Simulation summary

| Compound | Space group | System | Theory | Result |
|---|---|---|---|---|
| Pd2Cu3In intermetallic | P-62m, no. 189 | lattice parameters set to Au2Cu3In values | rSCAN | calculated energy gap 0.00 eV |
| CaMg3P2N6 | P1 | - | DFT (r2SCAN) | m_h* (harmonic average over directions) 1.335 m0 |